[PBEsol+D3] Sn2SiGeO8 [Pm] (remark: doubtful: it includes the strain energy of another functional's geometry): formation energy referenced to the Pmn21 phases of SnSiO₄ and SnGeO₄ = 3.363 meV/atom